## HfOS (P2$_1$3, No. 198)
GGA-PBEsol results
volume per atom: 14.9 Å3/atom

## Mg$_2$ScTa (Pmm2, No. 25), -1% biaxial strain in the (001) plane
GGA-PBEsol results
volume per atom: 20.0 Å3/atom